Compound; Symmetry; Functional; Formation energy [eV/atom]
FeMo3NNi2; Fd-3m, no. 227; DFT (r2SCAN); -0.2
Ge4La3N11Ti2; P4bm, no. 100; DFT (r2SCAN); -1.0
Ge2Se3; Cmcm, no. 63; r²SCAN+rVV10; -0.2
Sb3Te2; R-3m, no. 166; r²SCAN+rVV10; -0.1
ScGaO3; P63cm; DFT (r2SCAN); -3.0
C3GeMo2Zr2; P6_3/mmc, no. 194; DFT (r2SCAN); -0.6
IrSe3Si; P-31m, no. 162; r²SCAN+rVV10; -0.4
AgCa3MgPd2; Cmcm, no. 63; DFT (r2SCAN); -0.5